Calculated properties

When PbS (Fm-3m) is measured, the shear modulus is 33 GPa (cubic, polycrystal, 293 K), the Young's modulus is 70.4 GPa (ultrasonic pulse echo), the C11 is 124 GPa (galena, 298 K), the C12 is 28.9 GPa (galena, 298 K), the C44 is 25 GPa (single crystal) and the Poisson's ratio is 0.28 (rock salt, ultrasonic sound velocity). galena (PbS) (Fm-3m, No. 225) was studied in PET-OMat-S (machine-learned potential), where its shear modulus (Hill average) equals 26.40 GPa, its Young's modulus (Hill average) equals 67.14 GPa, its elastic constant C11 equals 120.8 GPa, its elastic constant C12 equals 13.08 GPa, its elastic constant C44 equals 15.66 GPa and its Poisson's ratio (Hill average) equals 0.272.

Within PBEsol, Sn2Si2CGe3 (Amm2) (+1.5% uniaxial strain along [010], other dimensions held) is found to have a mean distance to the nearest neighbour of 2.271 Å, a shortest distance from Sn to its first shell of neighbours of 2.376 Å and a longest distance from Sn to its first shell of neighbours of 2.542 Å.

CoCuNi$_{2}$ (R3m, No. 160) was studied in PBE, where its density of states within about 0.2 eV of the Fermi level equals 1.093 states/eV per atom, its mean Fermi velocity equals 2.829 10⁵ m/s, its spin polarisation near the Fermi level equals -66.54 % and its largest spin moment on one atom equals 1.668 μB.

Within PBEsol, BaFe$_{2}$O$_{6}$Ti (R3, No. 146) is found to have a formation energy of -2.2 eV per atom.

ordered In$_{0.5}$Ga$_{0.5}$P$_{0.75}$As$_{0.25}$ (R3m, No. 160) (-1.5% biaxial strain in the (0001) plane) was studied in RPBE, where its volume equals 25 Å³ per atom.

Within PET-OMAD-S (machine-learned potential), AlN$_{5}$Sc$_{2}$Y$_{2}$ (R3m, No. 160) is found to have a shear modulus (Hill average) of 123.7 GPa, a Young's modulus (Hill average) of 304.4 GPa, an elastic constant C11 of 355.7 GPa, an elastic constant C12 of 117.8 GPa, an elastic constant C13 of 89.04 GPa and an elastic constant C33 of 392.9 GPa.

BiK$_{2}$O$_{6}$Sb (R3, No. 146) (-4.5% biaxial strain in the (10-10) plane) was studied in AM05, where its calculated band gap equals 1.5 eV.

CoPtAl2 (Fm-3m) was studied in r2SCAN, where its net magnetic moment equals 0.3 μB per atom.

Within PBEsol, LaNb$_{2}$O$_{8}$Sc (I-4, No. 82) (-1.5% uniaxial strain along [001]) (remark: doubtful) is found to have a mean electron effective mass of 6.14 electron masses.

Within LDA, Ag2ClBr (R-3m) is found to have a volume of 20 Å³ per atom.

TiWO5 (Pmn21) (+2.4% biaxial strain in the (001) plane) was studied in r2SCAN, where its lattice constant a equals 3.883 Å, its lattice constant b equals 3.966 Å, its lattice constant c equals 12.35 Å, its density equals 5.443 g/cm³, its mean distance to the nearest neighbour equals 1.804 Å and its shortest distance from O to its first shell of neighbours equals 1.687 Å.

Within r2SCAN, CoGePd (P4/nmm, No. 129) is found to have a density of 9.717 g/cm³, a mean distance to the nearest neighbour of 2.400 Å, a lattice constant a of 3.593 Å, a lattice constant c of 6.300 Å and a mean distance from the Co site to its 12 nearest neighbours of 2.606 Å.

Ag$_{2}$P$_{2}$Y (I4/mmm, No. 139) was studied in PBEsol, where its density of states within about 0.2 eV of the Fermi level equals 0.377 states/eV per atom.

Within PBE, Ga2NP (P3m1) (-1% biaxial strain in the (0001) plane) is found to have a volume of 16 Å³ per atom.

MgZn3Se4 (Pm-3m) was studied in PBE, where its bulk modulus equals 68 GPa.

ordered Hf$_{0.5}$Ti$_{0.5}$S$_{2}$ (P-3m1, No. 164) (+1% biaxial strain in the (0001) plane) was studied in PET-OMat-S+D3(BJ) (machine-learned potential) (remark: without LO-TO splitting), where its highest zone-center phonon frequency equals 348 cm⁻¹.